- neutral Si–O bond hydrolysis in Si(OH)3–OSi(OSiH3)3 (SiO2 cluster model) in water, associative reaction in pure water with 3 more waters included explicitly: PBE0-D3(BJ)/SMD//B3LYP-D4 (remark: this method missed its lab check; the change with temperature is unreliable) base-10 logarithm of the per-bond Eyring rate (s⁻¹) in neat water at 80 °C -0.3, base-10 logarithm of the per-bond Eyring rate (s⁻¹) in neat water at 160 °C 0.3
- H⁺ release from aqueous [Hg(C5H7O2)(H2O)3]⁺ yielding dissolved [Hg(C5H7O2)(OH)] plus 2 H2O, ligand, in any protonation state: acetylacetonate: r2SCAN-D4/SMD//B3LYP-D4 with no outer waters and a literature proton hydration energy (remark: the same calculation in ωB97M-V/SMD missed its lab check; the method's mean absolute error on like measurements is 4.0 log units) acid ionization constant (pK_a) at 25 °C -1.5